Computed values

According to HSE06 ΔSCF on r2SCAN+rVV10 geometries, a Si atom (bonded to 2 Cl, and to O of the surface) of intact adsorbed SiCl2 on (101)-oriented α-cristobalite SiO2 with a single-silanol surface concentration of 4.9 × 10¹⁴ cm⁻² (at a coverage of 0.61/nm²) (remark: its lab check passed, but had no case like this; at best metastable, as a reacted form is lower) has a Si 2p3/2 core ionization energy (relative to the vacuum level of the surface with no adsorbate, calibrated using one experimental peak) of 108.00 eV and a Si 2p3/2 chemical shift referenced to the substrate's own Si 2p3/2 line of -0.69 eV.
According to PBEsol ΔSCF on r2SCAN+rVV10 geometries, a surface Si atom (bonded to F and 3 N; 2.2 Å below the surface's top heavy atom) of amorphous Si3N4 with 4.3 F and 4.3 NH per nm² (remark: its lab check passed, but had no case like this; one small patch, and a learned potential made the glass; the surface is metastable, as it has a lower form) has a Si 2p3/2 ionization potential (IP, relative to vacuum, aligned to one experimental line) of 107.24 eV and a Si 2p3/2 chemical shift referenced to the substrate's own Si 2p3/2 line of 0.38 eV.
At the r2SCAN ΔSCF on r2SCAN+rVV10 geometries level, a surface Si atom (bonded to 3 Si, and to O of the adsorbate; 0.4 Å below the adsorbate-free surface's top heavy atom) beside intact adsorbed HCHO on Si(100)-p(2×2) (clean, buckled dimers) (at a coverage of 0.85/nm²) shows a Si 2p3/2 core ionization energy (relative to the vacuum level of the surface with no adsorbate, calibrated using one experimental peak) of 104.88 eV, a Si 2p3/2 chemical shift referenced to the substrate's own Si 2p3/2 line of 0.64 eV, a Si 2p3/2 CLS in the initial-state approximation, relative to the substrate peak of 0.38 eV and a final-state relaxation term in BE(Si 2p3/2) − BE(substrate Si 2p3/2) of 0.26 eV.
According to RPBE ΔSCF on r2SCAN+rVV10 geometries, a Si atom (bonded to 3 N, and to Ni of the surface) of intact adsorbed SiH(NMe2)3 on bare NiSi (010) substrate (Pnma axes, b < a, c) (at a coverage of 0.89/nm²) (remark: its lab check passed, but had no case like this; the thin slab distorts; the surface is metastable, as it has a lower form; at best metastable, as a reacted form is lower) has a BE(Si 2p3/2) relative to the Fermi edge with single-line experimental calibration of 101.45 eV and a Si 2p3/2 chemical shift referenced to the substrate's own Si 2p3/2 line of 1.77 eV.
According to RPBE ΔSCF on r2SCAN+rVV10 geometries, a surface Si atom (bonded to 3 Co and 2 Si, and to C and W of the adsorbate; 0.1 Å below the adsorbate-free surface's top heavy atom) beside intact adsorbed W(CO)6 on CoSi2(111) (bare, Si-Co-Si termination) (at a coverage of 0.91/nm²) (remark: its lab check passed, but had no case like this; partly dissociated, with a bond stretched by over 18%; at best metastable, as a reacted form is lower) has a BE(Si 2p3/2) relative to the Fermi edge with single-line experimental calibration of 99.43 eV and a Si 2p3/2 chemical shift referenced to the substrate's own Si 2p3/2 line of -0.07 eV.